DFT results

r²SCAN+rVV10 run on TlSn2Te3 [Immm] finished: cell volume per atom = 31.8 Å^3/atom
DFT (r2SCAN) run on Na5Pd2Tl5(201) surface [C2/m] finished: surface energy σ = 0.24 J/m²
hybrid DFT (HSE06) run on chalcopyrite CdSiAs2 [I-42d] finished: lattice contribution to the thermal conductivity at room temperature, maximum over all directions (Boltzmann transport, HSE06) = 8.77 W/m-K
DFT (r2SCAN) run on Dy2CoGa6 [Fm-3m] finished: density = 8.45 g/cm^3, signed distance to the hull of all other phases (positive above) = 25 meV/atom, density of states at the Fermi energy = 0.25 per eV per atom